RbAgSiF₆ [P312] was studied in PBEsol+D3(BJ) (remark: doubtful), where its harmonic mean of the directional hole effective masses equals 7.891 m0.
Within DFT (PBEsol), K₃Na₂AuO₂Te [P4̄m2] (ε_biax = -1% in the (001) plane) is found to have an atomic volume of 26.0 Å³ per atom.